gas-phase dissociative electron attachment e⁻ + n-C4H10 → nBu + H⁻, parent molecule: butane | ωB97M-V//ωB97X-D3(BJ) (remark: not checked against measurements) | 0 K thermochemical threshold energy 3.52 eV
gas-phase dissociative ionization e⁻ + AlMe3(OMe2) → AlMe2(OMe2)⁺ + CH3 + 2 e⁻ | r²SCAN-D4//ωB97X-D3(BJ) (remark: not checked against measurements) | 0 K thermochemical threshold energy 8.18 eV
gas-phase dissociative ionization e⁻ + WF6(PMe3) → WF6⁺ + PMe3 + 2 e⁻ | r²SCAN-D4//ωB97X-D3(BJ) (remark: not checked against measurements) | 0 K thermochemical threshold energy 14.41 eV
gas-phase dissociative ionization e⁻ + Si(NH2)(OMe) → Si(OMe) + NH2⁺ + 2 e⁻ | PBE0-D3(BJ)//ωB97X-D3(BJ) (remark: not checked against measurements) | 0 K thermochemical threshold energy 15.41 eV